Calculated properties

- Ru(PF$_3$)$_5$(ads) → Ru(PF$_3$)$_4$(ads) + PF$_3$(ads) on I-covered Ru(0001), initial I coverage 2.5 atoms nm⁻², slab cell with a surface area of 1.59 nm²: RPBE//rev-vdW-DF2 (remark: the layer has a lower arrangement that the search missed; the search may have missed a lower arrangement of the layer; the saddle is mainly another motion than the bond's breaking; a reactant or product has no intact minimum; further bonds break past the saddle) apparent activation energy relative to the gas-phase reactant 2.17 eV
- dissociation of adsorbed N$_2$H$_4$ into adsorbed NH$_2$NH and H on NH-precovered Mo(110) (12.5 NH per nm²), slab cell with a surface area of 1.12 nm²: rev-vdW-DF2 (remark: this method missed its lab check on clean surfaces' barriers; the barrier may be too high, as the path starts above the reactants' lowest state; any barrier to entering the layer is left out) apparent activation energy relative to the gas-phase reactant 0.25 eV